DFT results

crystal; symmetry; system; theory; result
Mg2RuIrSn4; Amm2; 119Sn Mössbauer spectrum; r2SCAN meta-GGA; mean IS (vs. CaSnO3 or SnO2) 1.75 mm/s
Sr3ZnRu2O9; #14; -; r2SCAN meta-GGA; "max. atomic-sphere spin moment ms 1.43 Bohr magnetons; altermagnetic stabilisation energy, min E_other − min EAM -16 meV per magnetic atom"
FrCoS2; #71; -; r2SCAN+rVV10; density of states at the Fermi energy including spin-orbit interaction 0.27 per eV per atom
KPuSn2Cl8; #2; -; r2SCAN+U; "K 3p electron count per atom (filled states) 6.0; occupied K 3p band centre relative to the VBM -12.45 eV; Pu 6d electron count per atom (filled states) 1.7; Pu 5f electron count per atom (filled states) 5.2; occupied Pu 5f band centre relative to the VBM -0.54 eV; Sn 5s electron count per atom (filled states) 1.9"
AuBi2; #164; -; r2SCAN+rVV10; electronic density of states at the Fermi level N(EF) 0.46 per eV per atom
BiGaO3; #62; -; r2SCAN meta-GGA; electron effective mass 0.83 m0
Ba8RhZn2; #12; -; r2SCAN+rVV10; "average Bader volume per Ba atom 51.8 Å³; average Bader volume per Rh atom 39.5 Å³; average Bader volume per Zn atom 45.4 Å³"
silver chromium diselenide; #194; -; r2SCAN meta-GGA; "electron DOS mass mde 2.5 m0; conduction band effective density of states Nc at 300 K 1e+20 cm^-3; energy offset of the next same-spin conduction band 0.70 eV; effective mass (holes) 0.95 m0; hole DOS mass mdh 1.3 m0; valence-band effective DOS at 300 K 3.9e+19 cm^-3"
Ti2I3Br3; #189; -; r2SCAN+U+rVV10; "calculated smallest direct gap 1.46 eV; bandgap calculated with spin–orbit coupling (SOC) 1.42 eV"
InCr4S8; #216; -; r2SCAN meta-GGA; "interband contribution to ε2 at 3 eV 5.9; interband contribution to ε2 at 5 eV 6.6"
Sc3Ni6P5; #59; -; r2SCAN meta-GGA; "average Sc Bader charge 1.63 e; average Ni Bader charge -0.08 e; average P Bader charge -0.88 e"
C8H14CdCl2N6O2; #2; -; r2SCAN+rVV10 shifted to the HSE06 gap; "RI at 589 nm (44° from the c axis) 1.66; refractive index at 589 nm for light polarized at 30° to b 1.67; index of refraction for a-polarized light (589 nm) 1.82"